Computed values

At the r²SCAN+U level, NiGe(BO3)2 in R-3 shows a density of 4.82 g/cm³ and an energy above competing phases of -12 meV/atom. At the DFT (r2SCAN) level, ScTaC in P-3m1 shows a density of 8.54 g/cm³, an energy above competing phases of 5 meV/atom and a states at Fermi level of 0.36 per eV per atom. At the DFT (r2SCAN) level, MgZr3Zn4 in I4/mmm shows a density of 6.49 g/cm³, an energy above competing phases of 12 meV/atom, a cohesive energy of 3.37 eV/atom and a states at Fermi level of 0.34 per eV per atom. According to rev-vdW-DF2, TiSBr in Pmmn has a density of 4.15 g/cm³, an energy above competing phases of 6 meV/atom and a states at Fermi level of 0.51 per eV per atom. At the r²SCAN+rVV10 level, zinc-blende BeS in F-43m shows a density of 2.37 g/cm³, an energy above competing phases of -1241 meV/atom and a cohesive energy of 4.71 eV/atom. When it is measured, the density is 2.36 g/cm³ (ZnS type) and the cohesive energy is 824 kJ/mol (heats of formation). According to DFT (r2SCAN), Zr2Ni3 in Fdd2 has a density of 7.92 g/cm³, an energy above competing phases of 54 meV/atom, a cohesive energy of 5.45 eV/atom and a states at Fermi level of 0.65 per eV per atom. Experimentally, Zr2Ni3 (amorphous) has a density of 7.81 g/cm³. At the r²SCAN+rVV10 level, Li2ZnSiSe4 in I-4 shows a density of 3.93 g/cm³, an energy above competing phases of -17 meV/atom and a cohesive energy of 3.54 eV/atom. At the DFT (r2SCAN) level, ScTi2Cu4 in I4/mmm shows a density of 6.51 g/cm³, an energy above competing phases of 13 meV/atom, a cohesive energy of 4.31 eV/atom and a states at Fermi level of 0.53 per eV per atom. According to r²SCAN+rVV10, HgSn2As2 in C2/m has a density of 7.64 g/cm³, a cohesive energy of 2.78 eV/atom and a states at Fermi level of 0.268 per eV per atom. At the DFT (r2SCAN) level, Sm2Tc3Si4 in P21/c shows a density of 7.85 g/cm³, an energy above competing phases of 27 meV/atom and a states at Fermi level of 0.43 per eV per atom. At the DFT (r2SCAN) level, Zr6C2N in C2/m shows a density of 6.37 g/cm³, an energy above competing phases of 49 meV/atom, a cohesive energy of 6.94 eV/atom and a states at Fermi level of 0.74 per eV per atom. At the DFT (r2SCAN) level, HfCu4Ag in F-43m shows a density of 10.96 g/cm³, an energy above competing phases of -21 meV/atom, a cohesive energy of 4.30 eV/atom and a states at Fermi level of 0.58 per eV per atom. At the DFT (r2SCAN) level, DyNiGa4 in Cmcm shows a density of 8.29 g/cm³, an energy above competing phases of -1 meV/atom and a states at Fermi level of 0.30 per eV per atom. At the r²SCAN+U level, Ba2La4CuPtO10 in Cmmm shows a density of 7.42 g/cm³ and an energy above competing phases of 0 meV/atom. At the DFT (r2SCAN) level, Y2BC2 in I4/mmm shows a density of 4.88 g/cm³, an energy above competing phases of 1 meV/atom, a cohesive energy of 6.53 eV/atom and a states at Fermi level of 0.46 per eV per atom. According to r²SCAN+rVV10, AgMgAlTe3 in Cm has a density of 4.79 g/cm³, an energy above competing phases of 25 meV/atom and a cohesive energy of 3.29 eV/atom.